Relaxed structures from a DFT study of these cases:
- an O vacancy with added 2 F near the interface of HfO2/SiO2 on Si(001)
- an O vacancy near the interface of HfO2/SiO2 on Si(001)

They can include metastable forms and reference structures, such as a clean host or a free molecule. Learned potentials proposed many of the starting structures, and made any amorphous part.

A periodic cell (F2H4Hf33O129Si122, charge +1, net moment 1 μB), relaxed in r2SCAN:
290
Lattice="10.8885 0 0 0 10.8885 0 1.0762 -0.3654 37.9438" pbc="T T T"
O 2.838 2.754 0.159
O 8.302 8.135 0.21
Si 9.45 9.285 0.237
Si 4.021 3.873 0.264
Si 1.993 7.06 0.346
Si 1.575 1.752 0.399
Si 4.091 9.408 0.392
Si 7.502 1.816 0.538
Si 7.188 6.985 0.472
Si 9.173 3.6 0.579
Si 0.231 8.161 1.53
Si 2.813 0.069 1.601
Si 5.664 2.795 1.64
Si 8.471 0.04 1.7
Si 3.015 5.481 1.71
Si 5.617 8.213 1.726
Si 0.082 2.784 1.843
Si 8.296 5.398 1.785
Si 4.257 1.396 2.956
Si 1.545 4.177 3.049
Si 9.77 6.811 2.976
Si 1.513 9.549 2.98
Si 7.018 9.591 3.022
Si 6.91 4.12 3.143
Si 4.325 6.825 3.11
Si 9.764 1.315 3.179
Si 5.613 0.044 4.372
Si 8.33 2.725 4.437
Si 2.912 2.756 4.364
Si 0.195 5.505 4.43
Si 2.893 8.208 4.38
Si 8.386 8.184 4.354
Si 0.237 -0.035 4.482
Si 5.624 5.483 4.522
Si 4.266 9.563 5.749
Si 1.586 1.392 5.771
Si 6.96 1.378 5.771
Si 4.23 4.098 5.789
Si 9.714 4.11 5.764
Si 1.546 6.862 5.77
Si 7.038 6.854 5.784
Si 9.712 9.516 5.78
Si 8.338 0.01 7.113
Si 5.613 2.744 7.134
Si 11.082 2.744 7.127
Si 2.885 5.485 7.131
Si 5.643 8.207 7.128
Si 2.928 0.038 7.152
Si 8.369 5.47 7.155
Si 11.067 8.178 7.156
Si 4.29 1.394 8.518
Si 9.696 1.376 8.467
Si 1.535 4.13 8.489
Si 6.977 4.099 8.484
Si 4.273 6.826 8.475
Si 9.714 6.829 8.528
Si 1.54 9.553 8.484
Si 7.001 9.559 8.502
Si 11.027 -0.007 9.838
Si 8.327 2.724 9.846
Si 2.927 2.794 9.842
Si 2.926 8.204 9.836
Si 5.664 0.036 9.875
Si 5.621 5.458 9.854
Si 11.066 5.465 9.882
Si 8.342 8.194 9.89
Si 1.534 1.392 11.081
Si 9.654 4.104 11.193
Si 6.953 6.824 11.218
Si 1.559 6.856 11.19
Si 4.31 9.548 11.197
Si 7.014 1.37 11.275
Si 4.292 4.12 11.268
Si 9.677 9.555 11.282
Si 2.923 0.088 12.432
Si 11.035 2.681 12.442
Si 5.655 2.73 12.646
Si 2.925 5.544 12.581
Si 8.289 5.461 12.586
Si 5.623 8.174 12.626
Si 11.093 8.181 12.586
Si 8.293 -0.018 12.718
Si 1.505 4.087 13.695
Si 1.622 9.623 13.793
Si 4.262 1.325 13.925
Si 9.784 1.343 13.933
Si 9.703 6.796 13.908
Si 6.985 4.097 14.039
Si 4.184 6.933 14.049
Si 6.912 9.472 14.134
Si 2.638 2.589 15.046
Si 10.917 5.199 15.09
Si 0.554 0.239 15.238
Si 8.723 2.964 15.213
F 9.649 9.529 15.203
Si 5.726 5.692 15.296
Si 3.24 8.793 15.266
Si 5.055 10.421 15.261
Si 8.613 8.281 15.384
O 1.555 1.49 15.536
O 9.826 4.097 15.681
F 6.941 6.716 15.682
H 0.821 5.838 16.161
O 3.071 3.37 16.4
O 8.19 2.174 16.534
H 5.367 -0.034 16.651
O 2.483 8.66 16.737
O 0.48 10.466 16.734
O 5.08 5.424 16.753
O 8.784 7.975 16.989
Si 1.313 9.4 17.626
O 6.498 3.58 17.846
Si 7.867 2.727 18.029
Si 2.598 3.347 17.957
O 10.069 5.907 18.008
O 1.081 3.956 18.084
Si 5.312 4.635 18.15
Si 9.757 7.486 18.211
O 11.162 8.29 18.175
O 2.676 1.834 18.502
O 9.238 3.472 18.507
O 3.841 4.151 18.657
Si 10.523 4.487 18.671
O 2.022 10.182 18.85
O 7.417 1.538 18.996
O 5.941 5.565 19.309
Si 2.11 0.755 19.562
O 8.995 7.728 19.643
O 0.612 1.292 19.913
O 6.685 10.088 19.992
O 10.746 4.739 20.237
Si 7.548 0.563 20.271
O 9.153 0.295 20.402
Si 6.394 5.201 20.829
O 3.001 0.652 20.895
Si 10.408 1.054 21.057
O 7.841 4.544 21.08
Si 9.206 8.003 21.235
Hf 6.01 8.826 21.332
O 5.294 4.169 21.459
O 6.395 6.681 21.512
O 10.381 8.968 21.566
O 7.113 1.214 21.673
O 3.271 5.78 21.669
Hf 9.725 4.479 21.847
O 10.041 2.435 21.902
O 4.156 8.255 21.881
O 9.333 6.596 22.09
O 1.559 7.714 22.149
O 7.872 8.59 22.066
O 2.855 3.171 22.195
Si 3.898 4.389 22.213
O 11.038 0.292 22.343
Si 3.024 7.207 22.373
O 5.401 10.304 22.59
Hf 3.166 1.064 22.821
Hf 0.699 9.25 23.121
O 11.298 4.836 23.155
Hf 7.59 6.662 23.344
O 2.587 9.979 23.288
Hf 6.589 0.87 23.559
O 4.92 1.99 23.602
O 1.588 1.832 23.742
O 6.476 5.035 23.827
O 3.845 4.63 23.867
Hf 10.438 1.556 23.965
O 8.414 2.01 24.017
O 8.865 4.884 23.956
O 3.353 7.234 24.049
O 5.886 7.644 24.04
Hf 4.44 9.217 24.133
Hf 1.85 3.848 24.184
Hf 10.434 6.052 24.742
O 11.467 7.846 24.658
O 10.635 10.618 24.737
O 8.736 7.474 24.797
O 6.221 10.168 24.906
Hf 7.508 3.631 25.021
Hf 5.046 5.952 24.992
O 3.718 0.364 25.058
O 11 3.095 25.264
O 1.383 5.501 25.476
O 6.59 1.691 25.566
Hf 4.55 2.227 25.739
O 2.72 3.028 25.907
O 5.593 4.037 25.937
Hf 2.158 7.339 26.012
O 3.717 8.796 26.033
O 6.702 6.294 26.33
O 3.763 6.048 26.513
O 8.602 9.787 26.53
O 9.79 6.011 26.616
Hf 6.819 -0.229 26.771
Hf 8.299 7.606 26.792
Hf 10.521 10.439 26.79
O 1.452 0.795 26.852
O 7.997 3.777 26.915
O 1.279 9.138 26.869
Hf 3.018 10.496 26.905
O 9.921 1.472 27.036
Hf 0.934 2.733 27.159
O 4.69 0.905 27.36
O 6.495 8.829 27.565
Hf 6.507 4.933 27.897
O 9.973 7.961 28.026
O 1.941 6.92 28.073
O 7.265 1.146 28.206
O 10.388 3.929 28.211
O 2.237 3.807 28.323
Hf 8.873 2.512 28.381
O 4.901 3.677 28.45
Hf 3.374 5.488 28.492
O 8.022 6.188 28.555
Hf 9.953 5.87 28.752
O 5.219 6.401 28.854
O 2.768 9.736 28.864
O 10.617 10.35 28.876
Hf 0.833 8.53 28.975
Hf 5.593 1.893 29.207
O 0.919 1.882 29.352
O 7.292 3.484 29.409
Hf 5.759 8.342 29.39
O 5.4 10.496 29.663
O 3.723 1.521 29.905
O 11.065 6.955 30.12
Hf 2.35 2.984 30.201
O 9.272 1.898 30.28
O 2.9 5.131 30.382
O 7.374 8.218 30.372
Hf 3.595 10.376 30.519
Hf 10.892 0.506 30.584
O 9.527 4.682 30.745
O 4.395 8.484 30.894
O 0.923 9.379 30.886
O 5.846 2.513 31.243
Hf 7.921 3.259 31.392
O 1.936 0.876 31.61
O 1.048 3.707 31.655
Si 7.702 8.421 31.939
Si 10.569 4.522 31.959
O 3.494 3.398 32.072
O 7.064 4.941 32.078
Hf 11.154 7.883 32.126
O 9.162 7.862 32.21
O 9.874 0.103 32.279
O 2.384 7.23 32.261
O 7.449 9.969 32.313
Si 4.822 2.614 32.511
Hf 2.505 5.202 32.45
O 7.804 1.726 32.64
O 11.225 5.832 32.626
O 3.204 9.854 32.705
O 6.491 7.606 32.759
Si 8.4 0.261 32.916
O 4.249 1.137 32.904
O 4.712 5.959 32.945
Si 2.737 0.491 32.994
Hf 4.047 7.97 32.95
O 9.753 3.609 33.067
Si 6.362 5.953 33.087
O 5.429 3.334 33.847
O 11.191 8.731 33.928
O 1.912 0.792 34.317
O 2.42 5.209 34.421
O 8.253 0.077 34.545
O 7.17 5.849 34.506
Si 9.968 3.454 34.721
O 3.405 7.632 34.82
O 11.492 2.9 35.077
O 9.245 7.48 35.249
O 8.777 2.527 35.267
O 3.472 2.553 35.344
O 9.624 4.926 35.287
Si 10.745 8.148 35.349
Si 1.939 1.973 35.432
Si 5.098 2.811 35.364
Si 2.428 6.468 35.426
Si 7.797 1.257 35.544
O 6.184 1.587 35.527
Si 8.471 6.072 35.459
O 11.813 7 35.746
O 5.422 3.819 36.615
O 10.786 9.239 36.595
O 1.841 1.286 36.905
O 2.856 5.894 36.898
O 7.848 6.007 36.967
O 8.136 0.791 37.052
H 5.814 9.616 37.127
H 10.751 3.673 37.207
O 4.082 7.906 37.878

A periodic cell (F2H4Hf33O129Si122), relaxed in HSE06:
290
Lattice="10.8885 0 0 0 10.8885 0 1.0762 -0.3654 37.9438" pbc="T T T"
O 2.849 2.723 0.159
O 8.311 8.114 0.212
Si 4.027 3.846 0.29
Si 9.457 9.263 0.263
Si 1.59 1.726 0.421
Si 1.998 7.051 0.37
Si 4.094 9.39 0.421
Si 7.194 6.973 0.496
Si 7.502 1.796 0.575
Si 9.167 3.572 0.617
Si 0.235 8.143 1.539
Si 2.818 0.05 1.619
Si 8.476 0.014 1.709
Si 5.664 2.776 1.656
Si 3.019 5.461 1.71
Si 5.622 8.193 1.739
Si 0.092 2.759 1.85
Si 8.295 5.384 1.798
Si 4.261 1.377 2.975
Si 9.775 6.793 2.989
Si 1.516 9.528 2.995
Si 7.023 9.572 3.038
Si 1.55 4.159 3.059
Si 4.33 6.801 3.12
Si 9.772 1.291 3.187
Si 6.913 4.102 3.155
Si 5.617 0.024 4.374
Si 2.914 2.74 4.363
Si 8.336 2.703 4.428
Si 0.201 5.487 4.428
Si 2.899 8.186 4.376
Si 8.392 8.165 4.354
Si 5.629 5.465 4.526
Si 0.242 10.834 4.486
Si 4.271 9.542 5.75
Si 1.592 1.374 5.771
Si 6.966 1.361 5.769
Si 4.233 4.079 5.791
Si 9.719 4.09 5.76
Si 1.551 6.844 5.769
Si 7.045 6.837 5.786
Si 9.715 9.497 5.782
Si 2.935 0.02 7.14
Si 8.343 -0.005 7.101
Si 5.619 2.725 7.121
Si 11.087 2.726 7.114
Si 2.889 5.469 7.119
Si 8.377 5.45 7.142
Si 5.649 8.19 7.117
Si 11.074 8.16 7.145
Si 4.296 1.377 8.508
Si 9.702 1.36 8.456
Si 1.54 4.113 8.477
Si 6.983 4.081 8.471
Si 4.278 6.81 8.463
Si 9.722 6.81 8.517
Si 1.546 9.536 8.473
Si 7.007 9.544 8.49
Si 11.033 -0.023 9.814
Si 8.333 2.71 9.822
Si 2.932 2.778 9.819
Si 5.626 5.44 9.827
Si 2.933 8.189 9.814
Si 5.671 0.02 9.853
Si 11.074 5.447 9.861
Si 8.35 8.179 9.864
Si 1.538 1.378 11.059
Si 4.296 4.106 11.243
Si 9.661 4.088 11.172
Si 1.566 6.841 11.17
Si 6.957 6.81 11.189
Si 4.315 9.535 11.177
Si 7.02 1.356 11.253
Si 9.683 9.54 11.258
Si 2.929 0.075 12.396
Si 11.038 2.664 12.409
Si 8.295 5.453 12.545
Si 5.659 2.716 12.611
Si 2.933 5.53 12.551
Si 5.631 8.158 12.591
Si 11.1 8.17 12.551
Si 8.301 -0.032 12.685
Si 1.513 4.068 13.663
Si 1.63 9.612 13.763
Si 4.266 1.312 13.891
Si 9.787 1.33 13.907
Si 9.707 6.789 13.873
Si 6.992 4.088 13.996
Si 4.197 6.919 14.019
Si 6.923 9.454 14.097
Si 2.641 2.568 15.006
Si 10.914 5.183 15.036
Si 0.559 0.224 15.191
Si 8.722 2.958 15.164
Si 3.253 8.78 15.218
F 9.648 9.521 15.184
Si 5.062 10.401 15.209
Si 5.745 5.682 15.253
Si 8.618 8.268 15.35
O 1.56 1.473 15.499
O 9.818 4.092 15.639
F 6.953 6.711 15.65
H 0.804 5.815 16.122
O 3.067 3.346 16.371
O 8.188 2.183 16.5
H 5.369 -0.062 16.604
O 5.119 5.401 16.722
O 2.505 8.661 16.702
O 0.493 10.461 16.698
O 8.8 7.966 16.964
Si 1.335 9.4 17.578
Si 2.603 3.346 17.921
O 6.502 3.555 17.866
Si 7.884 2.719 17.994
O 10.094 5.916 18.006
O 1.092 3.961 18.071
Si 5.323 4.623 18.12
O 11.183 8.297 18.146
Si 9.781 7.494 18.178
O 2.673 1.846 18.5
O 9.245 3.48 18.474
O 3.847 4.15 18.617
Si 10.533 4.486 18.643
O 2.037 10.184 18.813
O 7.469 1.522 18.97
O 5.939 5.55 19.294
Si 2.11 0.748 19.533
O 9.032 7.742 19.624
O 0.608 1.264 19.9
O 6.69 10.09 19.976
O 10.738 4.712 20.217
Si 7.556 0.56 20.252
O 9.153 0.277 20.426
Si 6.387 5.193 20.811
O 2.992 0.652 20.874
Si 10.416 1.04 21.051
O 7.83 4.544 21.089
Si 9.213 7.991 21.218
Hf 6.013 8.814 21.298
O 5.285 4.172 21.454
O 6.383 6.671 21.498
O 7.104 1.214 21.647
O 10.371 8.953 21.607
O 3.267 5.784 21.675
Hf 9.725 4.471 21.826
O 10.051 2.421 21.896
O 4.168 8.253 21.887
O 7.867 8.563 22.035
O 9.331 6.581 22.068
O 2.855 3.179 22.196
Si 3.896 4.395 22.212
O 1.573 7.725 22.15
O 11.054 0.287 22.338
Si 3.033 7.213 22.375
O 5.436 10.275 22.582
Hf 3.153 1.065 22.794
Hf 0.711 9.252 23.127
O 11.283 4.821 23.154
Hf 7.588 6.649 23.323
O 2.607 9.983 23.28
Hf 6.594 0.866 23.534
O 4.909 1.962 23.582
O 1.59 1.839 23.727
O 6.479 5.03 23.833
O 3.849 4.63 23.863
O 8.862 4.881 23.948
Hf 10.446 1.56 23.95
O 8.416 2.007 24.008
O 3.36 7.236 24.048
O 5.893 7.627 24.046
Hf 4.456 9.214 24.126
Hf 1.851 3.85 24.183
Hf 10.432 6.051 24.731
O 11.47 7.847 24.66
O 10.646 10.63 24.736
O 8.733 7.454 24.784
O 6.228 10.175 24.901
Hf 7.509 3.628 25.022
Hf 5.054 5.942 24.998
O 3.721 0.356 25.068
O 11.011 3.082 25.264
O 6.587 1.696 25.537
O 1.382 5.504 25.46
Hf 4.549 2.21 25.717
O 2.723 3.023 25.897
O 5.595 4.029 25.939
Hf 2.164 7.336 26.012
O 3.716 8.796 26.025
O 6.704 6.288 26.338
O 3.762 6.047 26.512
O 8.616 9.782 26.524
O 9.793 6.013 26.608
Hf 6.835 -0.228 26.762
Hf 8.309 7.596 26.785
Hf 10.535 10.445 26.79
O 1.464 0.789 26.859
O 7.993 3.772 26.918
O 1.288 9.137 26.874
Hf 3.028 10.489 26.912
O 9.936 1.472 27.049
Hf 0.942 2.726 27.163
O 4.7 0.913 27.352
O 6.511 8.841 27.568
Hf 6.517 4.934 27.904
O 9.983 7.948 28.022
O 1.949 6.917 28.068
O 7.267 1.154 28.191
O 10.393 3.929 28.206
O 2.247 3.8 28.323
Hf 8.879 2.514 28.386
O 4.914 3.694 28.472
Hf 3.383 5.483 28.495
O 8.033 6.189 28.55
Hf 9.964 5.873 28.748
O 5.222 6.412 28.851
O 2.781 9.732 28.874
O 10.629 10.342 28.87
Hf 0.84 8.525 28.977
Hf 5.6 1.894 29.209
O 0.926 1.882 29.361
O 7.303 3.48 29.416
Hf 5.771 8.351 29.395
O 5.408 10.503 29.657
O 3.733 1.524 29.902
O 11.072 6.951 30.112
Hf 2.359 2.986 30.206
O 9.274 1.884 30.273
O 2.898 5.12 30.378
O 7.38 8.229 30.38
Hf 3.61 10.383 30.528
Hf 10.897 0.498 30.584
O 9.547 4.658 30.764
O 4.418 8.5 30.901
O 0.912 9.371 30.884
O 5.859 2.503 31.25
Hf 7.933 3.253 31.404
O 1.946 0.86 31.607
O 1.07 3.7 31.668
Si 7.72 8.419 31.945
Si 10.59 4.507 31.977
O 3.517 3.402 32.062
O 7.076 4.932 32.094
Hf 11.168 7.876 32.141
O 9.179 7.856 32.195
O 9.886 0.105 32.278
O 2.407 7.227 32.261
O 7.473 9.962 32.328
Si 4.832 2.607 32.516
Hf 2.525 5.201 32.461
O 7.825 1.718 32.636
O 11.25 5.825 32.617
O 3.214 9.852 32.703
O 6.517 7.6 32.763
Si 8.419 0.258 32.93
O 4.249 1.13 32.882
Si 2.741 0.484 32.997
O 4.738 5.966 32.951
Hf 4.063 7.968 32.965
O 9.786 3.603 33.091
Si 6.386 5.951 33.102
O 5.428 3.312 33.858
O 11.184 8.719 33.936
O 1.919 0.789 34.315
O 2.445 5.222 34.42
O 7.19 5.849 34.516
O 8.27 0.077 34.552
Si 9.991 3.443 34.749
O 3.423 7.634 34.82
O 11.513 2.887 35.099
O 3.486 2.525 35.343
O 8.799 2.509 35.267
O 9.63 4.911 35.304
O 9.262 7.461 35.254
Si 5.11 2.788 35.383
Si 2.45 6.471 35.44
Si 10.754 8.14 35.368
O 6.204 1.572 35.519
Si 1.955 1.95 35.455
Si 8.483 6.062 35.485
Si 7.816 1.248 35.564
O 11.833 6.996 35.732
O 5.43 3.786 36.632
O 10.796 9.216 36.613
O 1.865 1.252 36.913
O 2.869 5.903 36.904
O 7.854 6.002 36.98
O 8.147 0.794 37.067
H 10.718 3.625 37.228
H 5.816 9.598 37.155
O 4.083 7.897 37.896
